| formula | symmetry | case | theory | remark | result | experiment |
|---|---|---|---|---|---|---|
| SrInAsO (11-20) | P6<sub>3</sub>mc, #186 | top layer SrInAsO, then SrInAsO, from the bulk band edges | DFT (r2SCAN) | - | ionization potential (IP) 4.4 eV | - |
| titanium oxide (Ti<sub>4</sub>O<sub>5</sub>) | I4/m, #87 | - | r²SCAN+U | - | magnetization M 0.0 Bohr magnetons per atom | - |
| KCdZn<sub>2</sub>(BO<sub>3</sub>)<sub>2</sub>F (10-10) | P-31c, #163 | top layer Zn<sub>2</sub>F (out of Zn<sub>2</sub>B<sub>2</sub>O<sub>2</sub>F), then 2 O, B<sub>2</sub>O<sub>2</sub> (out of Zn<sub>2</sub>B<sub>2</sub>O<sub>2</sub>F) and 2 O, from the bulk band edges | hybrid DFT (HSE06) | - | conduction band minimum below the vacuum level 2.6 eV | - |
| Ba2In2O5 | Ima2 | K on Ba's site | DD-RSH-CAM | further charges may be stable | charge-state transition level (0/−1) referenced to the VBM 0.84 eV; charge-state transition level (0/−1) under the CBM 2.42 eV | - |
| palladium uranium sulfide (Pd<sub>2</sub>US<sub>4</sub>) | I4<sub>1</sub>/a, #88 | (101) face, top layer S, then S and US, from the bulk band edges | DFT (r2SCAN) | - | conduction band minimum below the vacuum level 5.3 eV | - |
| Ga<sub>2</sub>GeTe | I-42d, #122 | hydrogen interstitial defect, under the most favorable growth conditions for the defect | r²SCAN+rVV10 with HSE06 band edges | - | defect formation energy at mid-gap 1.62 eV | - |
| tungsten nickel phosphide (W<sub>2</sub>NiP<sub>3</sub>) | C2/m, #12 | (20-1) face, top layer P, then W | DFT (r2SCAN) | - | work function Φ 5.2 eV | - |
| YNiSb | F-43m | (111) surface, ending in Sb over Ni, from the bulk band edges | DFT (r2SCAN) | - | conduction band minimum below the vacuum level 4.7 eV | - |
| In<sub>2</sub>Se<sub>2</sub>S | I4<sub>1</sub>md, #109 | substitutional fluorine on the selenium site | r²SCAN+rVV10 with HSE06 band edges | further charges may be stable | charge-state transition level (+1/−1) referenced to the VBM 1.41 eV; charge-state transition level (+1/−1) under the CBM 0.94 eV | - |
| potassium tin chloride (KSn<sub>2</sub>Cl<sub>5</sub>) | I4/mcm, #140 | (101) face, top layer a half layer of Cl, then Cl and Sn, from the bulk band edges | r²SCAN+rVV10 | - | ionization potential (IP) 6.5 eV | - |
| barium strontium iridium oxide (Ba<sub>3</sub>SrIrO<sub>6</sub>) | R-3c, #167 | (02-21) face, top layer O, then O, BaSrO (out of BaSrO<sub>2</sub>) and O and, on the other side, top layer O (out of BaSrO<sub>2</sub>), then Ba, Ir, Ba, O, O, BaSrO<sub>2</sub> and O | DFT (r2SCAN) | - | average surface energy 1.05 J/m^2; tensile surface stress averaged over both faces and all in-plane directions 0.2 N/m | - |
| CrP<sub>3</sub>O<sub>9</sub> (010) | P2<sub>1</sub>/c, #14 | top layer O, then PO, from the bulk band edges | hybrid DFT (HSE06) | - | conduction band minimum below the vacuum level 4.2 eV | - |
| Li<sub>6</sub>Zr<sub>6</sub>HCl<sub>18</sub> | P1, #1 | neutral lithium vacancy defect, 1a position, fractional coordinates 0.88, 0.07, 0.63, lithium-rich environment | DFT (r2SCAN) | - | E<sub>form</sub> 2.0 eV | - |
| Y2WO6 | P2/c | - | DFT (r2SCAN) | - | formation energy relative to the convex hull 0.0 meV per atom; atomization energy per atom 7.02 eV/atom; ρ<sub>calc</sub> 6.79 g cm⁻³; DFT+SOC formation energy -3.315 eV/atom | formation enthalpy = -2929 kJ/mol; Y2WO6 (P21/m): density = 6630 kg/m³ |
| orthorhombic BiVO<sub>4</sub> | - | oxygen vacancy defect, 8d: 0.15, 0.31, 0.04 | r²SCAN with HSE06 band edges | further charges may be stable | emission FWHM at 300 K for hole capture in charge state +1 0.68 eV | - |
| wurtzite ZnS | - | interstitial zinc, under the most favorable growth conditions for the defect | r²SCAN with HSE06 band edges | further charges may be stable | defect formation energy at mid-gap 2.57 eV | - |